Relaxed structures from a DFT study of W on Si's site at the perfect screw dislocation in Si (Fd-3m)

They can include metastable forms and reference structures, such as a clean host or a free molecule. Learned potentials proposed many of the starting structures, and made any amorphous part.

The defect in the dipole's cell (Si575W, net moment 2 μB), relaxed in r2SCAN:
576
Lattice="20.3435 -18.8596 1.9249 19.8426 18.8596 -1.9245 0 0 15.3992" pbc="T T T"
Si 28.895 9.809 -0.94
Si 13.283 8.972 -0.701
Si 26.661 9.065 -0.718
Si 13.28 6.616 -0.631
Si 15.5 9.785 -0.563
Si 24.414 13.008 -0.569
Si 17.763 5.881 -0.462
Si 24.445 5.922 -0.517
Si 19.974 9.042 -0.494
Si 22.197 9.844 -0.529
Si 15.498 12.147 -0.541
Si 22.19 12.203 -0.484
Si 17.721 12.938 -0.455
Si 19.983 6.685 -0.447
Si 17.793 3.526 -0.319
Si 17.701 15.293 -0.329
Si 19.914 16.107 -0.298
Si 19.856 18.458 -0.052
Si 15.735 0.365 -0.028
Si 39.066 0.391 0.002
Si 13.571 -0.454 0.051
Si 5.6 0.442 0.082
Si 28.781 0.517 0.285
Si 24.639 -3.511 0.392
Si 13.504 -2.813 0.363
Si 5.49 2.787 0.36
Si 34.424 3.402 0.365
Si 26.859 -2.703 0.529
Si 11.32 -3.705 0.648
Si 7.722 3.511 0.608
Si 11.307 -6.025 0.727
Si 7.714 5.887 0.701
Si 29.144 -6.657 0.826
Si 30.024 6.67 0.873
Si 30.019 9.028 0.935
Si 9.928 6.659 1.045
Si 9.927 9.025 0.961
Si 9.056 -6.691 1.052
W 32.439 2.113 1.114
Si 31.361 -5.874 1.157
Si 31.331 -3.487 1.231
Si 27.773 5.995 1.197
Si 12.161 9.778 1.175
Si 12.206 2.679 1.349
Si 27.758 3.674 1.279
Si 14.41 5.848 1.34
Si 25.549 9.846 1.251
Si 25.547 12.211 1.307
Si 14.361 12.981 1.34
Si 6.766 -2.666 1.382
Si 33.532 -2.658 1.419
Si 16.631 6.653 1.436
Si 23.326 6.705 1.415
Si 16.624 9.012 1.378
Si 23.321 9.063 1.379
Si 18.847 9.81 1.428
Si 4.546 -3.488 1.501
Si 25.569 2.79 1.55
Si 14.427 3.489 1.491
Si 21.106 5.904 1.486
Si 18.838 12.165 1.465
Si 21.058 12.968 1.463
Si 10.288 -0.551 1.605
Si 18.918 2.737 1.639
Si 21.13 3.547 1.62
Si 21.03 15.322 1.599
Si 33.504 -0.245 1.72
Si 25.496 0.43 1.847
Si 23.332 -0.385 1.921
Si 2.202 0.418 1.905
Si 12.406 0.354 1.884
Si 18.987 0.386 1.905
Si 35.767 0.402 1.914
Si 16.781 -0.432 1.955
Si 6.68 -0.34 2.029
Si 19.161 -16.117 2.185
Si 21.372 -15.305 2.205
Si 21.274 -3.544 2.208
Si 16.831 -2.785 2.187
Si 35.653 2.742 2.244
Si 21.35 -12.95 2.336
Si 19.083 -6.708 2.341
Si 21.301 -5.899 2.349
Si 14.619 -3.592 2.293
Si 23.484 -2.727 2.252
Si 4.365 3.575 2.286
Si 16.867 -12.244 2.387
Si 23.569 -12.148 2.408
Si 16.867 -9.88 2.433
Si 23.566 -9.79 2.44
Si 19.089 -9.067 2.386
Si 14.631 -5.947 2.425
Si 14.643 -13.076 2.484
Si 25.789 -6.626 2.509
Si 10.156 -2.775 2.516
Si 12.412 -9.096 2.635
Si 25.786 -8.982 2.574
Si 12.417 -6.747 2.639
Si 28.033 -3.489 2.572
Si 31.027 3.628 2.6
Si 28.025 -5.857 2.692
Si 8.817 2.869 2.654
Si 28.794 0.579 2.818
Si 31.116 5.945 2.779
Si 8.714 0.563 2.932
Si 28.893 9.828 2.92
Si 7.936 -5.87 3.044
Si 11.062 5.854 3.038
Si 32.504 -6.725 3.08
Si 13.277 9.008 3.149
Si 7.948 -3.501 3.159
Si 30.243 -2.753 3.194
Si 28.857 2.885 3.167
Si 11.065 3.486 3.181
Si 13.285 6.643 3.222
Si 26.661 6.716 3.175
Si 26.662 9.073 3.159
Si 24.439 5.931 3.341
Si 15.496 9.811 3.273
Si 22.194 9.837 3.317
Si 15.483 12.179 3.285
Si 24.411 12.997 3.27
Si 34.68 -3.494 3.359
Si 17.758 5.872 3.383
Si 19.978 6.678 3.399
Si 19.972 9.035 3.352
Si 22.189 12.194 3.362
Si 17.714 12.949 3.393
Si 36.92 -2.769 3.527
Si 3.397 -2.719 3.482
Si 15.567 2.699 3.473
Si 17.782 3.515 3.526
Si 24.453 3.576 3.47
Si 17.688 15.303 3.519
Si 22.243 2.768 3.57
Si 19.904 16.111 3.553
Si 26.765 -0.337 3.72
Si 3.245 -0.378 3.82
Si 36.906 -0.423 3.783
Si 15.606 0.356 3.83
Si 22.287 0.416 3.833
Si 39.105 0.395 3.833
Si 32.468 0.452 3.799
Si 19.844 18.46 3.827
Si 13.381 -0.46 3.932
Si 20.098 -0.402 3.86
Si 5.411 0.435 3.9
Si 22.498 -16.092 4.103
Si 18.04 -15.326 4.144
Si 17.95 -3.571 4.127
Si 20.159 -2.754 4.104
Si 30.382 -0.53 4.11
Si 24.633 -3.487 4.239
Si 13.49 -2.805 4.212
Si 5.477 2.794 4.211
Si 34.519 3.505 4.247
Si 18.017 -12.977 4.286
Si 24.69 -12.93 4.336
Si 20.235 -12.175 4.271
Si 20.223 -9.82 4.312
Si 15.754 -6.728 4.338
Si 22.437 -6.658 4.298
Si 17.971 -5.926 4.259
Si 15.755 -9.085 4.372
Si 22.445 -9.016 4.35
Si 24.659 -5.849 4.39
Si 26.851 -2.663 4.354
Si 32.266 2.773 4.375
Si 13.53 -12.245 4.451
Si 26.913 -12.148 4.504
Si 13.538 -9.892 4.514
Si 26.912 -9.793 4.515
Si 11.259 -3.529 4.463
Si 7.661 3.685 4.494
Si 11.266 -5.904 4.563
Si 7.672 6.004 4.566
Si 29.146 -6.679 4.68
Si 29.141 -9.038 4.757
Si 29.995 6.704 4.758
Si 9.93 9.028 4.812
Si 30.009 9.052 4.807
Si 9.05 -6.669 4.913
Si 9.924 6.669 4.889
Si 31.398 -6.007 4.994
Si 31.408 -3.685 5.056
Si 27.788 5.901 5.068
Si 12.159 9.781 5.052
Si 25.532 9.872 5.103
Si 6.776 -2.699 5.203
Si 12.218 2.65 5.227
Si 27.769 3.527 5.184
Si 14.411 5.837 5.186
Si 16.623 9.014 5.214
Si 23.313 9.067 5.232
Si 25.531 12.225 5.162
Si 14.375 12.935 5.217
Si 4.553 -3.506 5.338
Si 33.584 -2.763 5.318
Si 14.437 3.473 5.344
Si 21.097 5.909 5.337
Si 16.631 6.651 5.279
Si 23.316 6.71 5.269
Si 18.849 9.808 5.274
Si 18.842 12.166 5.308
Si 21.064 12.971 5.309
Si 25.554 2.789 5.411
Si 21.04 15.327 5.441
Si 8.694 0.531 5.453
Si 18.907 2.74 5.487
Si 21.119 3.554 5.471
Si 33.664 -0.399 5.624
Si 6.575 -0.374 5.733
Si 18.966 0.387 5.732
Si 25.678 0.443 5.663
Si 16.778 -0.434 5.759
Si 23.455 -0.374 5.762
Si 2.206 0.415 5.807
Si 35.838 0.38 5.75
Si 12.303 0.324 5.879
Si 19.17 -16.117 6.027
Si 16.824 -2.785 6.028
Si 21.382 -15.311 6.05
Si 14.614 -3.595 6.138
Si 21.285 -3.531 6.062
Si 23.5 -2.716 6.111
Si 35.672 2.715 6.103
Si 4.362 3.572 6.142
Si 21.358 -12.956 6.185
Si 16.886 -12.207 6.234
Si 19.1 -9.049 6.237
Si 19.092 -6.694 6.194
Si 21.311 -5.887 6.2
Si 14.662 -13.003 6.337
Si 23.576 -12.154 6.259
Si 16.878 -9.851 6.283
Si 23.567 -9.798 6.289
Si 14.631 -5.949 6.267
Si 25.793 -9.015 6.417
Si 12.409 -6.732 6.442
Si 25.785 -6.652 6.352
Si 28.005 -3.499 6.392
Si 8.825 2.754 6.361
Si 12.407 -9.088 6.46
Si 28.009 -5.866 6.533
Si 10.165 -2.885 6.51
Si 31.106 3.501 6.484
Si 30.364 -0.564 6.633
Si 31.132 5.867 6.594
Si 10.269 -0.579 6.784
Si 28.886 9.83 6.785
Si 7.919 -5.865 6.907
Si 30.254 -2.874 6.899
Si 11.043 5.846 6.881
Si 32.502 -6.723 6.978
Si 7.917 -3.5 7.04
Si 11.032 3.478 7.003
Si 26.646 6.733 6.991
Si 13.284 8.967 6.994
Si 26.653 9.081 6.989
Si 28.901 2.774 7.109
Si 13.28 6.612 7.066
Si 15.504 9.775 7.126
Si 15.505 12.131 7.14
Si 24.414 13.006 7.134
Si 34.703 -3.567 7.245
Si 17.763 5.886 7.235
Si 24.434 5.93 7.188
Si 19.973 9.042 7.206
Si 22.197 9.844 7.173
Si 22.189 12.203 7.217
Si 17.722 12.934 7.241
Si 3.417 -2.723 7.323
Si 15.585 2.71 7.334
Si 24.44 3.575 7.329
Si 19.985 6.685 7.256
Si 36.918 -2.777 7.39
Si 22.232 2.768 7.418
Si 17.795 3.53 7.383
Si 17.703 15.289 7.364
Si 19.915 16.104 7.398
Si 32.399 0.35 7.513
Si 22.283 0.414 7.639
Si 19.854 18.455 7.645
Si 3.379 -0.379 7.68
Si 20.078 -0.402 7.687
Si 26.658 -0.371 7.703
Si 36.874 -0.429 7.665
Si 15.736 0.366 7.673
Si 39.065 0.389 7.7
Si 13.572 -0.452 7.751
Si 5.603 0.437 7.783
Si 20.151 -2.753 7.95
Si 22.494 -16.091 7.963
Si 18.042 -15.333 7.985
Si 17.94 -3.565 7.975
Si 28.777 0.539 7.968
Si 18.015 -12.98 8.131
Si 20.234 -12.178 8.117
Si 22.435 -6.664 8.147
Si 17.964 -5.921 8.109
Si 24.639 -3.506 8.09
Si 13.505 -2.812 8.064
Si 5.49 2.782 8.059
Si 34.525 3.472 8.093
Si 24.692 -12.932 8.196
Si 20.223 -9.823 8.159
Si 15.752 -9.082 8.225
Si 22.444 -9.02 8.198
Si 15.745 -6.725 8.19
Si 24.657 -5.864 8.236
Si 26.859 -2.697 8.224
Si 32.306 2.653 8.246
Si 13.526 -12.227 8.306
Si 7.721 3.507 8.307
Si 26.907 -12.131 8.403
Si 13.524 -9.864 8.364
Si 26.907 -9.78 8.392
Si 11.308 -6.022 8.431
Si 11.32 -3.703 8.35
Si 7.711 5.881 8.401
Si 29.14 -6.674 8.524
Si 29.143 -9.037 8.608
Si 30.02 6.661 8.598
Si 9.926 6.651 8.745
Si 9.923 9.013 8.661
Si 30.025 9.021 8.651
Si 9.053 -6.676 8.767
Si 31.357 -5.908 8.856
Si 31.352 -3.536 8.933
Si 27.764 6.006 8.899
Si 12.16 9.757 8.875
Si 12.206 2.679 9.05
Si 27.756 3.688 8.99
Si 14.41 5.849 9.041
Si 25.549 9.848 8.963
Si 25.546 12.212 9.014
Si 6.766 -2.672 9.087
Si 16.631 6.654 9.136
Si 23.329 6.707 9.127
Si 16.623 9.012 9.078
Si 23.32 9.064 9.085
Si 18.846 9.809 9.129
Si 14.383 12.893 9.054
Si 4.545 -3.49 9.202
Si 33.581 -2.801 9.177
Si 14.426 3.49 9.192
Si 21.108 5.905 9.192
Si 18.837 12.164 9.165
Si 21.056 12.968 9.163
Si 10.288 -0.551 9.307
Si 18.92 2.741 9.346
Si 25.571 2.794 9.253
Si 21.135 3.549 9.335
Si 21.028 15.322 9.299
Si 33.48 -0.458 9.447
Si 25.497 0.433 9.543
Si 23.332 -0.382 9.619
Si 2.201 0.415 9.603
Si 12.406 0.354 9.585
Si 18.988 0.388 9.608
Si 35.704 0.36 9.593
Si 16.782 -0.43 9.657
Si 6.681 -0.344 9.732
Si 19.159 -16.12 9.879
Si 21.371 -15.306 9.902
Si 21.274 -3.541 9.907
Si 16.831 -2.784 9.889
Si 21.348 -12.952 10.035
Si 19.086 -6.702 10.041
Si 21.304 -5.895 10.048
Si 14.619 -3.591 9.995
Si 23.484 -2.725 9.95
Si 35.659 2.7 9.964
Si 4.363 3.572 9.985
Si 16.882 -12.222 10.082
Si 23.566 -12.151 10.108
Si 16.875 -9.864 10.132
Si 23.563 -9.793 10.139
Si 19.096 -9.059 10.085
Si 14.632 -5.946 10.127
Si 14.658 -13.026 10.18
Si 25.784 -6.634 10.207
Si 10.155 -2.775 10.218
Si 12.416 -9.096 10.341
Si 25.782 -8.988 10.273
Si 12.418 -6.747 10.342
Si 28.026 -3.507 10.261
Si 31.176 3.46 10.341
Si 28.019 -5.873 10.387
Si 8.816 2.867 10.355
Si 31.161 5.825 10.447
Si 28.789 0.561 10.479
Si 8.713 0.561 10.634
Si 28.911 9.793 10.646
Si 11.06 5.852 10.739
Si 32.506 -6.755 10.78
Si 7.939 -5.874 10.762
Si 28.922 2.859 10.821
Si 7.949 -3.502 10.868
Si 30.239 -2.797 10.871
Si 11.063 3.485 10.882
Si 13.284 6.639 10.925
Si 26.679 6.707 10.893
Si 13.276 9.002 10.855
Si 26.67 9.064 10.867
Si 24.453 5.927 11.049
Si 15.501 9.791 10.989
Si 22.192 9.838 11.02
Si 15.493 12.15 11.011
Si 24.409 12.998 10.973
Si 34.725 -3.62 11.074
Si 17.756 5.875 11.086
Si 19.977 6.679 11.102
Si 19.97 9.036 11.054
Si 22.186 12.196 11.064
Si 17.716 12.943 11.097
Si 36.927 -2.79 11.228
Si 3.396 -2.72 11.183
Si 15.565 2.7 11.175
Si 17.78 3.517 11.229
Si 24.486 3.573 11.191
Si 17.693 15.298 11.224
Si 22.266 2.768 11.281
Si 19.906 16.109 11.257
Si 26.766 -0.345 11.411
Si 3.244 -0.379 11.52
Si 36.882 -0.437 11.464
Si 15.605 0.356 11.531
Si 22.294 0.416 11.536
Si 32.493 0.354 11.485
Si 39.088 0.382 11.524
Si 19.836 18.459 11.523
Si 13.381 -0.461 11.633
Si 20.102 -0.401 11.561
Si 5.409 0.435 11.6
Si 30.374 -0.577 11.749
Si 22.496 -16.096 11.8
Si 18.033 -15.348 11.839
Si 17.951 -3.571 11.828
Si 20.161 -2.754 11.804
Si 24.629 -3.492 11.934
Si 13.49 -2.807 11.913
Si 5.475 2.794 11.91
Si 18.006 -12.992 11.985
Si 24.686 -12.935 12.036
Si 20.226 -12.183 11.971
Si 20.219 -9.826 12.012
Si 15.755 -6.732 12.039
Si 22.434 -6.662 11.997
Si 17.972 -5.927 11.96
Si 26.848 -2.674 12.042
Si 34.521 3.463 11.957
Si 15.757 -9.089 12.074
Si 22.441 -9.021 12.05
Si 24.656 -5.855 12.088
Si 13.542 -12.254 12.159
Si 26.909 -12.154 12.204
Si 13.541 -9.899 12.218
Si 26.906 -9.8 12.214
Si 11.259 -3.532 12.165
Si 32.311 2.644 12.197
Si 7.66 3.685 12.194
Si 11.268 -5.909 12.267
Si 7.671 6.004 12.267
Si 29.137 -6.695 12.378
Si 29.135 -9.05 12.456
Si 30.071 6.562 12.487
Si 9.928 9.029 12.514
Si 30.043 8.953 12.513
Si 9.059 -6.692 12.626
Si 9.923 6.67 12.591
Si 31.391 -6.038 12.69
Si 31.395 -3.724 12.742
Si 27.828 5.864 12.77
Si 12.157 9.782 12.756
Si 25.535 9.868 12.804
Si 6.773 -2.696 12.905
Si 12.215 2.649 12.927
Si 27.886 3.493 12.899
Si 14.409 5.836 12.889
Si 16.624 9.009 12.929
Si 23.315 9.065 12.931
Si 25.533 12.222 12.862
Si 14.373 12.93 12.934
Si 4.552 -3.504 13.04
Si 33.601 -2.885 12.993
Si 14.434 3.473 13.045
Si 21.1 5.907 13.037
Si 16.63 6.648 12.987
Si 23.32 6.707 12.97
Si 18.848 9.808 12.978
Si 18.842 12.166 13.013
Si 21.063 12.973 13.011
Si 25.632 2.781 13.119
Si 21.04 15.329 13.144
Si 33.703 -0.553 13.237
Si 8.693 0.532 13.154
Si 18.91 2.738 13.187
Si 21.123 3.552 13.171
Si 6.574 -0.372 13.435
Si 18.967 0.385 13.432
Si 25.695 0.434 13.366
Si 35.829 0.354 13.445
Si 16.778 -0.436 13.459
Si 23.466 -0.375 13.463
Si 2.2 0.415 13.504
Si 12.302 0.323 13.578
Si 19.166 -16.13 13.725
Si 21.378 -15.318 13.748
Si 16.823 -2.787 13.728
Si 14.613 -3.6 13.839
Si 21.288 -3.532 13.762
Si 23.504 -2.719 13.81
Si 35.674 2.688 13.813
Si 4.361 3.574 13.841
Si 21.35 -12.963 13.885
Si 16.879 -12.224 13.936
Si 19.096 -9.056 13.938
Si 19.09 -6.699 13.895
Si 21.31 -5.89 13.9
Si 14.66 -13.036 14.046
Si 23.57 -12.16 13.959
Si 16.876 -9.865 13.985
Si 23.561 -9.804 13.989
Si 14.63 -5.957 13.968
Si 25.787 -9.023 14.117
Si 12.408 -6.744 14.144
Si 25.775 -6.663 14.051
Si 27.98 -3.521 14.083
Si 8.824 2.755 14.061
Si 12.411 -9.105 14.164
Si 27.998 -5.881 14.231
Si 10.165 -2.885 14.209
Si 30.257 -0.625 14.235
Si 31.197 5.696 14.365
Si 10.268 -0.579 14.483
Si 31.377 3.247 14.521
Si 7.92 -5.866 14.604
Si 30.226 -2.915 14.575
Si 11.043 5.849 14.581
Si 32.498 -6.721 14.684
Si 7.917 -3.5 14.738
Si 11.032 3.48 14.704
Si 26.664 6.714 14.683
Si 32.316 0.307 14.907
Si 29.011 2.744 14.869
Si 34.7 -3.567 14.958
Si 3.416 -2.72 15.025
Si 15.583 2.707 15.032
Si 24.462 3.567 15.014
Si 36.919 -2.78 15.095
Si 22.246 2.765 15.109
Si 22.288 0.411 15.337
Si 3.376 -0.376 15.378
Si 20.081 -0.404 15.386
Si 26.661 -0.38 15.413
Si 36.877 -0.432 15.363
Si 20.152 -2.755 15.649
Si 22.492 -16.091 15.663
Si 18.041 -15.351 15.687
Si 17.941 -3.568 15.674
Si 18.007 -12.996 15.834
Si 20.226 -12.187 15.818
Si 22.432 -6.668 15.848
Si 17.963 -5.926 15.809
Si 24.692 -12.929 15.895
Si 20.219 -9.831 15.86
Si 15.749 -9.093 15.926
Si 22.439 -9.025 15.899
Si 15.745 -6.734 15.89
Si 24.654 -5.868 15.937
Si 13.527 -12.252 16.017
Si 26.908 -12.126 16.102
Si 13.524 -9.883 16.067
Si 26.91 -9.774 16.092
Si 29.147 -9.024 16.309
